Calculated properties

Formula  Symmetry  System  Theory  Remark  Result
CuAu-I ordered GaInAs2  P-4m2  complex of As-site Se and an As monovacancy (Se(As)–V(As)), ordered phase of the alloy, lowest-energy point on the hopping path  hybrid DFT (HSE06)  the pair may not be bound; a rival form or path lies close; not checked against measurements  relaxation volume in charge state +2 with the Fermi level at the valence band maximum -2.5 Å³; charge-state +2 relaxation volume, Fermi level pinned to the conduction band edge 30.8 Å³
atomic B on the TiN(100) surface  -  B at 1.4 at./nm², strongest binding site  r2SCAN+rVV10 on rescaled rev-vdW-DF2 geometries  the same calculation in rev-vdW-DF2 missed its lab check on pure metals  reaction energy ΔE of BH3(g) → B(ads) + 3/2 H2(g) (ΔE < 0 exothermic) 0.69 eV
β-Si3N4(0001) slab terminated by 6.0 OH and 6.0 NH per square nanometer of surface  -  C atom (in C11H24N3Zr; bonded to 3 H and N; one of 6 alike) of reacted ZrCp(NMe2)3 (turned into C11H24N3Zr (with H from the slab, on O)), 0.67 nm⁻² coverage  HSE06 ΔSCF on r2SCAN+rVV10 geometries  not checked against measurements; the surface is metastable, as it has a lower form; other products may be lower  ΔE_B(C 1s) vs. gas-phase CpZr[N(CH3)2]3 (C bonded to 3 H and N) -0.16 eV
the reaction cyclo[C(CH3)CH2CH2CH2CH]* → cyclo[C(CH3)CH2CH2CHCH]* + H* on Hf/N-terminated HfN(100)  -  -  harmonic transition-state theory on RPBE//rev-vdW-DF2  -  log10 of the reverse reaction rate per site in s⁻¹ at unit coverages and 300 °C 3.1; log10 of the probability of reaction per surface impingement from the gas at 300 °C -13.3
Mg on Ga's site with added H near the interface of amorphous HfO2 on amorphous InGaZnO4  -  3.1 Å into the amorphous InGaZnO4 from interface 1  HISS  one site in one model; includes a wider rearrangement of the stack; not checked against measurements  E_b(H) at E_F = E_C of a-InGaZnO4 (vs. free H atom, E_b > 0 means bound) 3.11 eV
OsAl intermetallic  Pm-3m  Re dissolved, chemical potentials bounded by the elemental phases or spontaneous vacancy formation, competing compounds not considered  optB86b-vdW on r2SCAN geometries  the same calculation in r2SCAN missed its lab check  equilibrium E_a for Al-vacancy-assisted diffusion from the ground-state site, Os-rich 6.94 eV; Q (V_Al mechanism, equilibrium, Al-rich, from the most stable site) 8.71 eV
H-Ge(111) surface with each top Ge atom singly terminated  -  etch step (*Ge)SiH(OH)2 + HF(g) → *GeH + SiHF(OH)2(g) (HF breaking the last Si-Ge back bond), periodic slab with a lateral area of 1.25 nm²  r2SCAN+rVV10  -  Si-F distance at the transition state (a bond that the reaction forms) 2.08 Å; Ge-H distance at the transition state (a bond that the reaction forms) 1.78 Å; scissile F–H bond length in the transition structure 1.25 angstrom; scissile Si–Ge bond length in the transition structure 2.75 angstrom; lower bound on the magnitude of the TS imaginary frequency 853 cm^-1
hafnium zirconium oxide (HfZrO4)  Pc  complex of O-site C and Hf-site Ta (C(O)–Ta(Hf)), polar orthorhombic polymorph, (001) planes occupied alternately by hafnium and zirconium, net charge 0, electron spin 1/2, at the oxygen position averaging 2.11 Å from 2 Hf and 1 Zr, symmetry close to C1  DD-PBE0 on HSE06 geometries  this charge is never the stable one  spin population summed over all C atoms 0.67 electrons; spin population summed over all Hf atoms 0.01 electrons; spin population summed over all O atoms 0.24 electrons; spin population summed over all Ta atoms 0.07 electrons; spin population summed over all Zr atoms 0.01 electrons
clean W(110) surface  -  C atom (bonded to 3 F and C) of intact adsorbed CF3COOH, 0.88 nm⁻² coverage  PBEsol ΔSCF on r2SCAN+rVV10 geometries  not checked against measurements  vacuum-referenced C 1s binding-energy shift (work function of the adsorbate-free surface added) vs. gas-phase CF3COOH (C bonded to 3 F and C) -2.48 eV
an O vacancy holding one H in amorphous In-Ge oxide (In:Ge = 5:1)  -  charge -1, with H bonded to In at 1.78 Å, In at 2.23 Å, and 2.72 Å from the nearest O  DFT (r2SCAN)  a learned potential made the glass; this method's wavenumbers just missed their lab check  highest harmonic wavenumber of H 1613 cm^-1; Bader charge of the hydrogen atom -0.47 e
decomposition of CO2* to CO* + O* on Al/Co-terminated CoAl(110) preloaded with 6.6 CO/nm²  -  simulation cell of 0.91 nm² in the surface plane  harmonic transition-state theory on RPBE//rev-vdW-DF2  the layer rearranges into a higher form than its reference, and a lower one may exist; the reactant is unbound in this method, so this means little  log10 of the rate constant of the forward reaction in s⁻¹ at 200 °C 10.5; log10 of the rate constant of the forward reaction in s⁻¹ at 300 °C 11.0; log10 of the rate constant of the forward reaction in s⁻¹ at 400 °C 11.3
the reaction SiH3CH3* → CH3* + SiH3* on Ru/Si-terminated CsCl-type RuSi(110) precovered with 2.1 tmm per nm²  -  0.97 nm² cell, tmm: trimethylenemethane  optB88-vdW//rev-vdW-DF2  the same calculation in rev-vdW-DF2 missed its lab check on clean surfaces' barriers; the surface itself rearranges  reverse activation energy relative to the separately adsorbed products 1.81 eV; transition-state energy relative to the gas-phase reactant 0.74 eV; TS energy shift, covered minus clean surface, gas-referenced 0.85 eV
polar Pca2₁ phase of HfO2 with 3.12 cat.% La and H on 1.56% of anion sites  -  fully relaxed (zero stress), one Hf31LaO63H SQS realization, single ferroelectric domain, Voigt axes 1 ∥ long lattice vector and 3 ∥ P counted from fluorite  DFT (r2SCAN)  not checked against measurements  d33 -1.7 pm/V; d31 -3.9 pm/V; d32 -1.6 pm/V; d15 -3.5 pm/V; d24 6.1 pm/V; effective piezoelectric coefficient d33,f of a clamped film along c -3.31 pm/V
SiGe (F-43m) with V on 3.12% of the Si sites (7.3×10²⁰ cm⁻³)  -  ordered alloy, periodic array of neutral dopants, at the undoped r2SCAN lattice, no spin-orbit coupling  LAK on r2SCAN geometries  not checked against measurements; the mass is rough, as the band is strongly mixed  relative band velocity at E_F (doped/undoped, with the dopant-array band-folding correction) 0.73
clean amorphous Al2O3 surface  -  surface O atom (bonded to 2 Al, and to Al of the adsorbate; level with the adsorbate-free surface's top heavy atom) beside intact adsorbed AlMe3, 0.90 nm⁻² coverage  r2SCAN+rVV10  one small patch, and a learned potential made the glass; at best metastable, as a reacted form is lower  smallest bond length d(O–Al) 1.78 angstrom; longest O–Al bond length 1.83 angstrom; interatomic distance of the O-Al bond (substrate to adsorbate) 1.80 angstrom
reaction Mo((CH3)3CN)2(N(CH3)2)2(g) + 2 AlH3(N(CH3)3)(g) → Mo(s) + 2 AlH3(g) + 6 CH3NCH2(g) + 3 C2H6(g)  -  -  RPBE//rev-vdW-DF2  this method missed its lab check, putting depositions too far uphill  electronic reaction energy ΔE_r 5.25 eV; Gibbs free energy of reaction at 200 °C and 1 bar partial pressure of each gas -1.67 eV; Gibbs free energy of reaction at 300 °C and 1 bar partial pressure of each gas -2.95 eV; Gibbs free energy of reaction at 400 °C and 1 bar partial pressure of each gas -4.21 eV